[B2GP-PLYP-D3(BJ)//ωB97X-D3(BJ)] gaseous Rh(OAc), name: (acetato)rhodium (remark: not checked against measurements): vertical ionisation energy (VIE) = 8.53 eV, IP_ad = 7.92 eV, vertical electron affinity EA_v = 0.84 eV
[r2SCAN-D4//ωB97X-D3(BJ)] gaseous SiF2I2, name: difluorodiiodosilane (remark: this method's mean absolute error is over its lab check's limit): vertical ionisation energy (VIE) = 9.63 eV
[r2SCAN-D4//ωB97X-D3(BJ)] gaseous SnFCl3, name: trichlorofluorotin (remark: not checked against measurements): vertical ionisation energy (VIE) = 11.57 eV, IP_ad = 11.30 eV, vertical electron affinity EA_v = 1.33 eV, EA (adiabatic) = 2.64 eV, vertical detachment energy (VDE) of the anion = 3.60 eV
[PBE0-D3(BJ)//ωB97X-D3(BJ)] gaseous NbS2, name: niobium disulfide (remark: not checked against measurements): vertical ionisation energy (VIE) = 8.02 eV, IP_ad = 7.99 eV, vertical electron affinity EA_v = 1.96 eV, EA (adiabatic) = 2.18 eV, vertical detachment energy (VDE) of the anion = 2.43 eV
[ωB97M-V//ωB97X-D3(BJ)] gaseous ZrCl3(OAc), name: (acetato)trichlorozirconium (remark: not checked against measurements): vertical ionisation energy (VIE) = 11.34 eV, IP_ad = 10.32 eV, vertical electron affinity EA_v = 0.84 eV, EA (adiabatic) = 1.35 eV, vertical detachment energy (VDE) of the anion = 1.88 eV
[ωB97M-V//ωB97X-D3(BJ)] gaseous InBr3(NHMe2), name: tribromo(dimethylamine)indium (remark: not checked against measurements): vertical ionisation energy (VIE) = 10.10 eV, AIE (cation is a loosely bound fragment complex) = 9.10 eV, vertical electron affinity EA_v = 0.16 eV, EA (adiabatic) = 1.51 eV, vertical detachment energy (VDE) of the anion = 2.62 eV
[r2SCAN-D4//ωB97X-D3(BJ)] gaseous ZnCl2(C2H4), name: dichloro(ethylene)zinc (remark: not checked against measurements): vertical ionisation energy (VIE) = 10.10 eV, vertical electron affinity EA_v = 0.37 eV, EA (adiabatic) = 1.49 eV, vertical detachment energy (VDE) of the anion = 2.49 eV
[CCSD(T)//ωB97X-D3(BJ)] gaseous TaI3, name: tantalum triiodide (remark: not checked against measurements; a ground state's spin is unsure): vertical ionisation energy (VIE) = 6.93 eV, IP_ad = 6.91 eV, EA (adiabatic) = 1.94 eV
[PBE0-D3(BJ)//ωB97X-D3(BJ)] gaseous IrCl2Br2, name: dibromodichloroiridium (remark: not checked against measurements; a ground state's spin is unsure): vertical ionisation energy (VIE) = 9.17 eV, IP_ad = 8.90 eV, vertical electron affinity EA_v = 3.43 eV, EA (adiabatic) = 4.40 eV
[B2GP-PLYP-D3(BJ)//ωB97X-D3(BJ)] gaseous Si(tBu)F3, name: (tert-butyl)trifluorosilane (remark: not checked against measurements): vertical ionisation energy (VIE) = 10.95 eV, IP_ad = 9.88 eV
[PBE0-D3(BJ)//ωB97X-D3(BJ)] gaseous CaBr, name: calcium monobromide (remark: not checked against measurements): vertical ionisation energy (VIE) = 6.04 eV, IP_ad = 5.99 eV, vertical electron affinity EA_v = 1.14 eV, EA (adiabatic) = 1.20 eV, vertical detachment energy (VDE) of the anion = 1.22 eV
[ωB97M-V//ωB97X-D3(BJ)] gaseous TaCl5(NCMe), name: (acetonitrile)pentachlorotantalum (remark: not checked against measurements; far from the other functionals): vertical ionisation energy (VIE) = 10.33 eV
[PBE0-D3(BJ)//ωB97X-D3(BJ)] gaseous MnOBr2, name: dibromooxomanganese (remark: not checked against measurements): vertical ionisation energy (VIE) = 10.37 eV, adiabatic ionization energy (rearranged cation) = 9.68 eV, vertical electron affinity EA_v = 2.96 eV, EA (adiabatic) = 3.50 eV, vertical detachment energy (VDE) of the anion = 4.23 eV
[ωB97M-V//ωB97X-D3(BJ)] gaseous PH2F, name: fluorophosphine: vertical ionisation energy (VIE) = 10.63 eV
[ωB97M-V//ωB97X-D3(BJ)] gaseous GeH3(SH), name: (sulfanyl)germane (remark: not checked against measurements): vertical ionisation energy (VIE) = 9.69 eV, IP_ad = 9.41 eV
[B2GP-PLYP-D3(BJ)//ωB97X-D3(BJ)] gaseous GaMe2(PH3), name: dimethyl(phosphine)gallium (remark: not checked against measurements): vertical ionisation energy (VIE) = 6.03 eV, IP_ad = 5.14 eV, vertical electron affinity EA_v = 0.26 eV, EA (adiabatic) = 0.75 eV, vertical detachment energy (VDE) of the anion = 1.21 eV
[B2GP-PLYP-D3(BJ)//ωB97X-D3(BJ)] gaseous TiH2, name: titanium dihydride (remark: not checked against measurements): vertical ionisation energy (VIE) = 7.75 eV, adiabatic ionization energy (rearranged cation) = 6.82 eV, vertical electron affinity EA_v = 0.38 eV
[PBE0-D3(BJ)//ωB97X-D3(BJ)] gaseous RuF3(OH), name: trifluoro(hydroxo)ruthenium (remark: not checked against measurements; a ground state's spin is unsure): vertical ionisation energy (VIE) = 11.68 eV, IP_ad = 10.55 eV, vertical electron affinity EA_v = 3.50 eV, EA (adiabatic) = 3.81 eV
[ωB97M-V//ωB97X-D3(BJ)] gaseous WO2(NH2)2, name: diamidodioxotungsten (remark: not checked against measurements): vertical ionisation energy (VIE) = 10.06 eV, IP_ad = 9.91 eV, EA (adiabatic) = 0.72 eV, vertical detachment energy (VDE) of the anion = 2.20 eV
[B2GP-PLYP-D3(BJ)//ωB97X-D3(BJ)] gaseous SiH3(nBu), name: butylsilane (remark: not checked against measurements): vertical ionisation energy (VIE) = 10.42 eV, IP_ad = 9.44 eV
[ωB97M-V//ωB97X-D3(BJ)] gaseous Nb(NEt2)2, name: bis(diethylamido)niobium (remark: not checked against measurements): vertical ionisation energy (VIE) = 5.90 eV, adiabatic ionization energy (rearranged cation) = 5.47 eV, vertical electron affinity EA_v = 0.23 eV, EA (adiabatic) = 0.32 eV, vertical detachment energy (VDE) of the anion = 0.30 eV
[ωB97M-V//ωB97X-D3(BJ)] gaseous WO2(NMe2)2, name: bis(dimethylamido)dioxotungsten (remark: not checked against measurements): vertical ionisation energy (VIE) = 8.44 eV, IP_ad = 8.22 eV, EA (adiabatic) = 0.63 eV, vertical detachment energy (VDE) of the anion = 1.74 eV
[ωB97M-V//ωB97X-D3(BJ)] gaseous HfCl4(thf), name: tetrachloro(tetrahydrofuran)hafnium (remark: not checked against measurements): vertical ionisation energy (VIE) = 10.82 eV, IP_ad = 9.66 eV, vertical electron affinity EA_v = 0.21 eV, EA (adiabatic) = 0.64 eV, vertical detachment energy (VDE) of the anion = 1.45 eV
[ωB97M-V//ωB97X-D3(BJ)] gaseous GeCl3(OPh), name: trichloro(phenoxy)germane (remark: not checked against measurements): vertical ionisation energy (VIE) = 9.00 eV, IP_ad = 8.32 eV, vertical electron affinity EA_v = 0.29 eV, EA (adiabatic) = 1.81 eV, vertical detachment energy (VDE) of the anion = 3.52 eV
[PBE0-D3(BJ)//ωB97X-D3(BJ)] gaseous RuMe(CO)2, name: dicarbonyl(methyl)ruthenium (remark: not checked against measurements): vertical ionisation energy (VIE) = 8.72 eV, IP_ad = 7.20 eV, vertical electron affinity EA_v = 1.58 eV, EA (adiabatic) = 1.87 eV, vertical detachment energy (VDE) of the anion = 2.11 eV
[B2GP-PLYP-D3(BJ)//ωB97X-D3(BJ)] gaseous Ga(hfac), name: (hexafluoroacetylacetonato)gallium (remark: not checked against measurements): vertical ionisation energy (VIE) = 9.82 eV, IP_ad = 9.02 eV, vertical electron affinity EA_v = 1.14 eV, EA (adiabatic) = 1.74 eV, vertical detachment energy (VDE) of the anion = 2.22 eV
[PBE0-D3(BJ)//ωB97X-D3(BJ)] gaseous GaH2Ph, name: dihydrido(phenyl)gallium (remark: not checked against measurements): vertical ionisation energy (VIE) = 9.19 eV, IP_ad = 8.77 eV, vertical electron affinity EA_v = 0.35 eV, EA (adiabatic) = 0.45 eV, vertical detachment energy (VDE) of the anion = 1.01 eV
[CCSD(T)//ωB97X-D3(BJ)] gaseous ScHCl2, name: dichlorohydridoscandium (remark: not checked against measurements): vertical ionisation energy (VIE) = 10.77 eV, adiabatic ionization energy (rearranged cation) = 9.44 eV, vertical electron affinity EA_v = 1.22 eV, EA (adiabatic) = 1.43 eV, vertical detachment energy (VDE) of the anion = 1.69 eV
[CCSD(T)//ωB97X-D3(BJ)] gaseous SbH2(NH2), name: amidodihydridoantimony (remark: not checked against measurements): vertical ionisation energy (VIE) = 9.69 eV, IP_ad = 8.59 eV
[PBE0-D3(BJ)//ωB97X-D3(BJ)] gaseous GeMeBr, name: bromo(methyl)germanium (remark: not checked against measurements): vertical ionisation energy (VIE) = 8.86 eV, IP_ad = 8.54 eV, vertical electron affinity EA_v = 0.97 eV, EA (adiabatic) = 1.15 eV, vertical detachment energy (VDE) of the anion = 1.28 eV
[PBE0-D3(BJ)//ωB97X-D3(BJ)] gaseous [Al(NMe2)3]2, name: tris(dimethylamido)aluminium dimer: vertical ionisation energy (VIE) = 6.83 eV
[PBE0-D3(BJ)//ωB97X-D3(BJ)] gaseous Cu(nacnac)(NH3), name: ammine(N,N'-dimethyl-2,4-pentanediiminato)copper (remark: not checked against measurements): vertical ionisation energy (VIE) = 5.98 eV, IP_ad = 5.90 eV